DFT results

MoSi₂ (space group I4/mmm), C11b phase, strained along the (001) normal, no lateral cell relaxation by r2SCAN (remark: past the first instability in r2SCAN) -> d(Mo–Si) of the most stretched bond at tensile strain ε = 12% 2.998 Å, d(Mo–Si) of the most stretched bond at tensile strain ε = 15% 3.109 Å, d(Mo–Si) of the most stretched bond at tensile strain ε = 18% 3.225 Å, d(Mo–Si) of the most stretched bond at tensile strain ε = 21% 3.348 Å